DFT results

crystal & space group & system & functional & remark & result & experiment \\
\hline
ordered Ge₀.₁Si₀.₉ & Imm2 & - & PET-OMAD-S (machine-learned potential) & - & elastic Debye temperature 522.1 K & - \\
cubic KNbO₃ & - & - & PBE & doubtful & mean electron effective mass 0.39 m_e & - \\
Gd2SiMoO8 & I-4 & +1.5% biaxial strain in the (001) plane & CHGNet 0.3.0 (machine-learned potential) & - & energy relative to the unstrained cell 3.559 meV/atom; mean in-plane stress, positive in tension 3.041 GPa & - \\
Hf2TaS2Se4 & - & sheet, +1.5% biaxial strain in its plane & r2SCAN & - & density of states within about 0.2 eV of the Fermi level 0.325 states/eV per atom & - \\
lead zirconium titanium oxide (Pb₂ZrTiO₆) & R3m & (0001) plane strained biaxially by -1% & r2SCAN & - & lattice constant a 5.677 Å; lattice constant c 14.35 Å; density 8.078 g/cm³; mean distance to the nearest neighbour 2.050 Å; shortest distance from Ti to its first shell of neighbours 1.885 Å; longest distance from Ti to its first shell of neighbours 2.071 Å & - \\
titanium silicide (TiSi) & Cmmm & (001) plane strained biaxially by +1% & LDA & - & density of states within about 0.2 eV of the Fermi level 0.538 states/eV per atom; energy relative to the unstrained cell 1.952 meV/atom; mean in-plane stress, positive in tension 2.175 GPa & - \\
lanthanum yttrium scandium oxide (La₂YScO₆) & P3m1 & - & WC & doubtful: it includes the strain energy of another functional's geometry & formation energy -3.4 eV/atom & - \\
B1 BaS & - & - & PBE0@PBE & - & calculated smallest direct gap 3.974 eV & smallest direct gap 3.94 eV (NaCl structure, 2 K, at X) \\
SrGeMoO6 & P312 & - & PBE & - & lattice constant a 5.151 Å; lattice constant c 5.405 Å; density 4.709 g/cm³; mean distance to the nearest neighbour 1.996 Å; shortest distance from Mo to its first shell of neighbours 1.931 Å; longest distance from Mo to its first shell of neighbours 1.931 Å & - \\
SbNbTe₄ & P6̄m2 & - & rVV10 & - & volume 31 Å³/atom & - \\
antifluorite Li2Te & Fm-3m & at 0.5 GPa & TASK & - & hole mass (harmonic mean over directions) 0.567 m_e & - \\
Bi2Al2As3Br3 & - & sheet & LDA & doubtful & ionization energy 5.2 eV & - \\
NiCuSe2S2 & P2/m & +6.75% shear strain between [010] and [100] & RPBE & - & density of states within about 0.2 eV of the Fermi level 0.553 states/eV per atom & - \\
4H-SiC & - & - & PBEsol & - & lattice constant a 3.080 Å; lattice constant c 10.08 Å; density 3.216 g/cm³; mean distance to the nearest neighbour 1.886 Å & a = 3.081, c = 10.085 Å (4H), density 3.21 g/cm³ (4-layer polytype, ceramic, sintered, mixed 4H/6H, powder with 0.6 wt% O) \\
MoSSe & P3m1 & +3% biaxial strain in the (0001) plane & HSE06@PBE & - & calculated smallest direct gap 0.996 eV & - \\
scandium lead tantalum oxide (ScPb₂TaO₆) & Amm2 & - & MACE-MPA-0 (machine-learned potential) & - & shear modulus (Hill average) 52.05 GPa; Young's modulus (Hill average) 133.8 GPa & - \\